r2SCAN on HSE06 geometries run on monoclinic HfO2 (P21/c), In on Hf's site next to La on Hf's site, charge -1, spin 1/2, about C1 symmetry, nucleus: O with 3 Hf at 2.05 to 2.13 Å, 2.74 Å from the atom with the most spin (remark: this charge is never the stable one) finished: quadrupole coupling eQVzz/h of ¹⁷O = 0.53 MHz, net spin on the atom (in its Voronoi cell) = 0.024 electrons
r2SCAN on HSE06 geometries run on alpha-Al2O3 (R-3c), substitutional Tc on the Al site, charge +3, spin 1/2, about C1 symmetry, nucleus: O with 3 Al at 1.91 to 2.12 Å and 1 Tc at 1.95 Å, 1.95 Å from the atom with the most spin finished: quadrupole coupling eQVzz/h of ¹⁷O = -2.66 MHz, net spin on the atom (in its Voronoi cell) = 0.025 electrons